Computed values

crystal; symmetry; method; result
TiNbO4; Cmmm; PBEsol; "density 5.145 g/cm³; mean distance to the nearest neighbour 1.982 Å; lattice constant a 6.621 Å; lattice constant b 6.756 Å; lattice constant c 2.955 Å; mean distance from the Nb site to its 6 nearest neighbours 2.022 Å"
ordered Ga1.5Al0.5NAs; Cmm2; PBEsol; "density 5.299 g/cm³; mean distance to the nearest neighbour 2.101 Å; lattice constant a 7.117 Å; lattice constant b 7.185 Å; lattice constant c 5.074 Å; mean distance from the As site to its 4 nearest neighbours 2.372 Å"